- Li5Cl3Br2 in R-3m: PET-MAD-S 1.6+D3(BJ) (machine-learned potential) lowest optical-branch frequency at the BZ center (negative for an imaginary mode) 50.58 cm^-1
- TaNbSSe3 in P3m1, Te incorporated on the Se sublattice (Te_Se) (site 2 of 6), 1 of 18 replaced: vdW-DF-C09 (remark: doubtful) density of states within about 0.4 eV of the Fermi energy 0.687 states/eV per atom
- Al2B4N3P3 in Cm: DFT (PBEsol) density of states within about 0.4 eV of the Fermi energy 0.093 states/eV per atom
- (001) baddeleyite-type TaNO surface, 5.2 Å slab: vdW-DF-C09 ionization potential 6.29 eV
- Mg2ZnO3 in P3m1, Al incorporated on the Zn sublattice (Al_Zn) (site 1 of 2), 1 of 6 replaced: MACE-MPA-0 (machine-learned potential) substitution energy E_sub -2.66 eV
- delta-Pd2Al3 in P-3m1, (0001) surface, 15.7 Å film: DFT (PBE) surface formation energy 1.45 J m-2
- L12 ScIn3: WC (remark: doubtful: it includes the strain energy of another functional's geometry) formation energy per atom -0.36 eV atom⁻¹
- PdTaNbSe6 in Cm: DFT (r2SCAN) (remark: doubtful: it includes the strain energy of another functional's geometry) formation energy per atom -0.79 eV atom⁻¹